Task: estimate the r2SCAN with half a core hole result for an O atom (neighbours In at 2.08 Å (which has 5 O), In at 2.10 Å (5 O), In at 2.16 Å (5 O)) in amorphous indium gallium zinc oxide with an atomic ratio of In:Ga:Zn = 3:1:2 (defect-free, quenched sample 1, 1 eV broadening, energy scale calibrated to ZnO's measured peak) (remark: such values missed their lab check; a learned potential made the glass).
Answer: onset of the O K-edge absorption (where the cross-section reaches 0.25 Mb) 530.67 eV, centroid of the O K-edge absorption (over 528 to 548 eV) 538.38 eV, peak energy of the O K-edge absorption (1st of 2 peaks) 533.1 eV and peak energy of the O K-edge absorption (2nd of 2 peaks) 541.7 eV

Task: estimate the r2SCAN with a full core hole result for an O atom (neighbours Zn at 1.85 Å (which has 4 O), Ga at 1.85 Å (4 O), Ga at 1.88 Å (4 O)) in amorphous indium gallium zinc oxide with an atomic ratio of In:Ga:Zn = 1:3:2 (defect-free, quenched sample 4, 1 eV broadening, energy scale calibrated to ZnO's measured peak) (remark: such values missed their lab check; a learned potential made the glass).
Answer: onset of the O K-edge absorption (where the cross-section reaches 0.25 Mb) 532.91 eV, centroid of the O K-edge absorption (over 528 to 548 eV) 538.92 eV, peak energy of the O K-edge absorption (1st of 2 peaks) 534.9 eV and peak energy of the O K-edge absorption (2nd of 2 peaks) 547.3 eV

Q: What does r2SCAN with half a core hole give for an O atom (neighbours Zn at 2.00 Å (which has 4 O), In at 2.15 Å (6 O), In at 2.16 Å (6 O), In at 2.20 Å (6 O)) in InGaZnO4 with an amorphous structure (defect-free, quenched sample 2, 1 eV broadening, energy scale calibrated to ZnO's measured peak) (remark: such values missed their lab check; a learned potential made the glass)?
A: The onset of the O K-edge absorption (where the cross-section reaches 0.25 Mb) is 531.76 eV, the centroid of the O K-edge absorption (over 528 to 548 eV) is 538.70 eV, the peak energy of the O K-edge absorption (1st of 4 peaks) is 533.8 eV, the peak energy of the O K-edge absorption (2nd of 4 peaks) is 535.4 eV, the peak energy of the O K-edge absorption (3rd of 4 peaks) is 537.6 eV and the peak energy of the O K-edge absorption (4th of 4 peaks) is 540.1 eV.

Q: What does r2SCAN with half a core hole give for an O atom (neighbours In at 2.10 Å (which has 5 O), In at 2.15 Å (6 O), In at 2.19 Å (5 O), In at 2.32 Å (6 O)) in amorphous indium gallium zinc oxide with an atomic ratio of In:Ga:Zn = 10:1:1 (defect-free, quenched sample 2, 1 eV broadening, energy scale calibrated to ZnO's measured peak) (remark: such values missed their lab check; a learned potential made the glass)?
A: The onset of the O K-edge absorption (where the cross-section reaches 0.25 Mb) is 531.64 eV, the centroid of the O K-edge absorption (over 528 to 548 eV) is 538.55 eV, the peak energy of the O K-edge absorption (1st of 2 peaks) is 533.7 eV and the peak energy of the O K-edge absorption (2nd of 2 peaks) is 536.7 eV.

Q: What does r2SCAN with a full core hole give for an O atom (neighbours Ga at 1.91 Å (which has 4 O), In at 2.16 Å (5 O), In at 2.18 Å (6 O), In at 2.33 Å (6 O); 2.5 Å from the defect) at an O vacancy (charge 0; the missing O was bonded to 3 In and 1 Ga; nearest metals In at 2.1 Å, In at 2.1 Å, Ga at 2.2 Å, In at 2.4 Å and In at 2.6 Å) in amorphous indium gallium zinc oxide with an atomic ratio of In:Ga:Zn = 3:1:1 (1 eV broadening, energy scale calibrated to ZnO's measured peak) (remark: such values missed their lab check; a learned potential made the glass; it may ionize in a larger cell)?
A: The onset of the O K-edge absorption (where the cross-section reaches 0.25 Mb) is 531.80 eV, the centroid of the O K-edge absorption (over 528 to 548 eV) is 538.44 eV, the peak energy of the O K-edge absorption (1st of 4 peaks) is 534.2 eV, the peak energy of the O K-edge absorption (2nd of 4 peaks) is 538.6 eV, the peak energy of the O K-edge absorption (3rd of 4 peaks) is 540.5 eV and the peak energy of the O K-edge absorption (4th of 4 peaks) is 546.3 eV.

Q: What does LAK with a full core hole on r2SCAN geometries give for an O atom (neighbours In at 2.12 Å (which has 5 O), In at 2.16 Å (6 O), In at 2.25 Å (6 O), In at 2.37 Å (6 O)) in amorphous indium gallium zinc oxide with an atomic ratio of In:Ga:Zn = 4:2:3 (defect-free, quenched sample 1, 1 eV broadening, energy scale calibrated to ZnO's measured peak) (remark: such values missed their lab check; a learned potential made the glass)?
A: The onset of the O K-edge absorption (where the cross-section reaches 0.25 Mb) is 531.43 eV, the centroid of the O K-edge absorption (over 528 to 548 eV) is 538.30 eV, the peak energy of the O K-edge absorption (1st of 2 peaks) is 532.9 eV and the peak energy of the O K-edge absorption (2nd of 2 peaks) is 540.1 eV.

Q: What does r2SCAN with half a core hole give for an O atom (neighbours Ga at 1.92 Å (which has 4 O), In at 2.07 Å (5 O), In at 2.24 Å (6 O)) in In-Ga-O in the amorphous phase (In:Ga at. ratio 3:1) (defect-free, quenched sample 3, 1 eV broadening, energy scale calibrated to ZnO's measured peak) (remark: such values missed their lab check; a learned potential made the glass)?
A: The onset of the O K-edge absorption (where the cross-section reaches 0.25 Mb) is 531.49 eV, the centroid of the O K-edge absorption (over 528 to 548 eV) is 538.10 eV, the peak energy of the O K-edge absorption (1st of 3 peaks) is 533.3 eV, the peak energy of the O K-edge absorption (2nd of 3 peaks) is 535.4 eV and the peak energy of the O K-edge absorption (3rd of 3 peaks) is 537.7 eV.

Q: What does LAK with a full core hole on r2SCAN geometries give for an O atom (neighbours Ga at 1.89 Å (which has 4 O), Ga at 1.90 Å (4 O), Ga at 1.91 Å (4 O)) in amorphous indium gallium zinc oxide with an atomic ratio of In:Ga:Zn = 1:3:6 (defect-free, quenched sample 4, 1 eV broadening, energy scale calibrated to ZnO's measured peak) (remark: such values missed their lab check; a learned potential made the glass)?
A: The onset of the O K-edge absorption (where the cross-section reaches 0.25 Mb) is 532.98 eV, the centroid of the O K-edge absorption (over 528 to 548 eV) is 538.58 eV and the peak energy of the O K-edge absorption (the only peak) is 535.3 eV.

Q: What does r2SCAN with a full core hole give for an O atom (neighbours Ga at 1.84 Å (which has 4 O), In at 2.11 Å (5 O), In at 2.16 Å (5 O)) in amorphous indium gallium zinc oxide with an atomic ratio of In:Ga:Zn = 2:2:1 (defect-free, quenched sample 4, 1 eV broadening, energy scale calibrated to ZnO's measured peak) (remark: such values missed their lab check; a learned potential made the glass)?
A: The onset of the O K-edge absorption (where the cross-section reaches 0.25 Mb) is 531.81 eV, the centroid of the O K-edge absorption (over 528 to 548 eV) is 538.51 eV, the peak energy of the O K-edge absorption (1st of 2 peaks) is 534.7 eV and the peak energy of the O K-edge absorption (2nd of 2 peaks) is 536.8 eV.

Task: estimate the r2SCAN with a full core hole result for a random O atom in In-Zn-O in the amorphous phase (In:Zn at. ratio 1:3) (defect-free) (remark: such values missed their lab check; a learned potential made the glass).
Answer: onset of the O K-edge absorption (where the cross-section reaches 0.25 Mb, with 1 eV broadening, calibrated to ZnO's measured peak, mean over the 11 sites where it's bonded to 1 In and 3 Zn) 531.87 eV, onset of the O K-edge absorption (where the cross-section reaches 0.25 Mb, with 1 eV broadening, calibrated to ZnO's measured peak, mean over the 6 sites where it's bonded to 4 Zn) 532.20 eV, centroid of the O K-edge absorption (over 528 to 548 eV, with 1 eV broadening, calibrated to ZnO's measured peak, mean over 32 sites) 538.49 eV, centroid of the O K-edge absorption (over 528 to 548 eV, with 1 eV broadening, calibrated to ZnO's measured peak, lowest of 32 sites) 538.06 eV, centroid of the O K-edge absorption (over 528 to 548 eV, with 1 eV broadening, calibrated to ZnO's measured peak, highest of 32 sites) 539.09 eV and scatter (1σ) of the centroid of the O K-edge absorption (over 32 sites) 0.21 eV

Task: estimate the r2SCAN with half a core hole result for an O atom (neighbours Zn at 1.99 Å (which has 4 O), In at 2.05 Å (4 O), In at 2.12 Å (5 O), Zn at 2.12 Å (4 O); 3.0 Å from the defect) at an O vacancy (charge 0; the missing O was bonded to 1 In, 1 Ga and 1 Zn; nearest metals Ga at 1.6 Å, Zn at 1.6 Å, In at 2.0 Å, In at 3.5 Å and Ga at 3.6 Å) in amorphous indium gallium zinc oxide with an atomic ratio of In:Ga:Zn = 2:1:2 (1 eV broadening, energy scale calibrated to ZnO's measured peak) (remark: such values missed their lab check; a learned potential made the glass).
Answer: onset of the O K-edge absorption (where the cross-section reaches 0.25 Mb) 530.87 eV, centroid of the O K-edge absorption (over 528 to 548 eV) 538.96 eV, peak energy of the O K-edge absorption (1st of 3 peaks) 534.0 eV, peak energy of the O K-edge absorption (2nd of 3 peaks) 540.3 eV and peak energy of the O K-edge absorption (3rd of 3 peaks) 542.3 eV

Task: estimate the r2SCAN with a full core hole result for an O atom (neighbours Zn at 2.00 Å (which has 4 O), In at 2.04 Å (4 O), Zn at 2.05 Å (4 O)) in amorphous indium gallium zinc oxide with an atomic ratio of In:Ga:Zn = 5:1:6 (defect-free, quenched sample 4, 1 eV broadening, energy scale calibrated to ZnO's measured peak) (remark: such values missed their lab check; a learned potential made the glass).
Answer: onset of the O K-edge absorption (where the cross-section reaches 0.25 Mb) 530.59 eV, centroid of the O K-edge absorption (over 528 to 548 eV) 538.29 eV, peak energy of the O K-edge absorption (1st of 3 peaks) 534.0 eV, peak energy of the O K-edge absorption (2nd of 3 peaks) 536.1 eV and peak energy of the O K-edge absorption (3rd of 3 peaks) 544.9 eV

Task: estimate the r2SCAN with half a core hole result for an O atom (neighbours In at 2.05 Å (which has 4 O), In at 2.12 Å (6 O), In at 2.20 Å (5 O); 2.12 Å from the defect) at an O vacancy (charge +2; the missing O was bonded to 4 In; nearest metals In at 2.2 Å, In at 2.5 Å, In at 2.9 Å, In at 3.0 Å and In at 3.6 Å) in In2O3 with an amorphous structure (1 eV broadening, energy scale calibrated to ZnO's measured peak) (remark: such values missed their lab check; a learned potential made the glass).
Answer: onset of the O K-edge absorption (where the cross-section reaches 0.25 Mb) 530.97 eV, centroid of the O K-edge absorption (over 528 to 548 eV) 538.18 eV, peak energy of the O K-edge absorption (1st of 2 peaks) 533.2 eV and peak energy of the O K-edge absorption (2nd of 2 peaks) 537.9 eV

Task: estimate the LAK with a full core hole on r2SCAN geometries result for an O atom (of a hydroxyl; neighbours Ga at 2.04 Å (which has 5 O), In at 2.09 Å (6 O); H at 0.982 Å; 0.98 Å from the defect) at interstitial H (charge +1; as a hydroxyl; nearest metals In at 2.7 Å, Ga at 2.7 Å, In at 2.7 Å, Ga at 2.8 Å and In at 2.9 Å) in In-Ga-O in the amorphous phase (In:Ga at. ratio 1:1) (1 eV broadening, energy scale calibrated to ZnO's measured peak) (remark: such values missed their lab check; a learned potential made the glass; includes a lasting rearrangement of the glass).
Answer: onset of the O K-edge absorption (where the cross-section reaches 0.25 Mb) 533.12 eV, centroid of the O K-edge absorption (over 528 to 548 eV) 539.72 eV, peak energy of the O K-edge absorption (1st of 2 peaks) 537.0 eV and peak energy of the O K-edge absorption (2nd of 2 peaks) 539.0 eV

Q: What does LAK with a full core hole on r2SCAN geometries give for an O atom (neighbours Zn at 1.98 Å (which has 5 O), In at 2.13 Å (4 O), In at 2.16 Å (6 O), In at 2.22 Å (6 O); 2.96 Å from the defect) at an O vacancy (charge 0; the missing O was bonded to 2 In, 1 Ga and 1 Zn; nearest metals Ga at 1.3 Å, In at 2.0 Å, In at 2.4 Å, Zn at 2.5 Å and In at 3.5 Å) in amorphous indium gallium zinc oxide with an atomic ratio of In:Ga:Zn = 4:1:1 (1 eV broadening, energy scale calibrated to ZnO's measured peak) (remark: such values missed their lab check; a learned potential made the glass)?
A: The onset of the O K-edge absorption (where the cross-section reaches 0.25 Mb) is 531.36 eV, the centroid of the O K-edge absorption (over 528 to 548 eV) is 538.60 eV, the peak energy of the O K-edge absorption (1st of 5 peaks) is 533.4 eV, the peak energy of the O K-edge absorption (2nd of 5 peaks) is 535.6 eV, the peak energy of the O K-edge absorption (3rd of 5 peaks) is 537.6 eV and the peak energy of the O K-edge absorption (4th of 5 peaks) is 539.4 eV.

Q: What does r2SCAN with half a core hole give for an O atom (neighbours Ga at 1.82 Å (which has 4 O), Zn at 1.88 Å (4 O), In at 2.21 Å (6 O)) in amorphous In-Ga-Zn oxide (In:Ga:Zn = 1:1:4) (defect-free, quenched sample 2, 1 eV broadening, energy scale calibrated to ZnO's measured peak) (remark: such values missed their lab check; a learned potential made the glass)?
A: The onset of the O K-edge absorption (where the cross-section reaches 0.25 Mb) is 532.27 eV, the centroid of the O K-edge absorption (over 528 to 548 eV) is 538.64 eV, the peak energy of the O K-edge absorption (1st of 3 peaks) is 534.7 eV, the peak energy of the O K-edge absorption (2nd of 3 peaks) is 537.4 eV and the peak energy of the O K-edge absorption (3rd of 3 peaks) is 543.6 eV.

Q: What does r2SCAN with a full core hole give for an O atom (neighbours Ga at 1.83 Å (which has 4 O), Zn at 1.99 Å (4 O), In at 2.13 Å (5 O)) in amorphous indium gallium zinc oxide with an atomic ratio of In:Ga:Zn = 1:2:1 (defect-free, quenched sample 2, rearranged to a lower form, 1 eV broadening, energy scale calibrated to ZnO's measured peak) (remark: such values missed their lab check; a learned potential made the glass)?
A: The onset of the O K-edge absorption (where the cross-section reaches 0.25 Mb) is 531.88 eV, the centroid of the O K-edge absorption (over 528 to 548 eV) is 538.31 eV, the peak energy of the O K-edge absorption (1st of 2 peaks) is 533.3 eV and the peak energy of the O K-edge absorption (2nd of 2 peaks) is 537.5 eV.

Task: estimate the r2SCAN with half a core hole result for an O atom (neighbours Ga at 1.90 Å (which has 5 O), Zn at 2.00 Å (4 O), In at 2.22 Å (5 O), In at 2.30 Å (5 O)) in amorphous indium gallium zinc oxide with an atomic ratio of In:Ga:Zn = 5:1:3 (defect-free, quenched sample 3, 1 eV broadening, energy scale calibrated to ZnO's measured peak) (remark: such values missed their lab check; a learned potential made the glass).
Answer: onset of the O K-edge absorption (where the cross-section reaches 0.25 Mb) 532.40 eV, centroid of the O K-edge absorption (over 528 to 548 eV) 538.45 eV, peak energy of the O K-edge absorption (1st of 2 peaks) 534.4 eV and peak energy of the O K-edge absorption (2nd of 2 peaks) 538.3 eV

Task: estimate the LAK with a full core hole on r2SCAN geometries result for an O atom (neighbours In at 2.10 Å (which has 6 O), In at 2.18 Å (5 O), In at 2.20 Å (6 O), In at 2.22 Å (6 O)) in In-Zn-O in the amorphous phase (In:Zn at. ratio 1:1) (defect-free, quenched sample 1, 1 eV broadening, energy scale calibrated to ZnO's measured peak) (remark: such values missed their lab check; a learned potential made the glass).
Answer: onset of the O K-edge absorption (where the cross-section reaches 0.25 Mb) 531.43 eV, centroid of the O K-edge absorption (over 528 to 548 eV) 538.21 eV, peak energy of the O K-edge absorption (1st of 2 peaks) 533.9 eV and peak energy of the O K-edge absorption (2nd of 2 peaks) 538.6 eV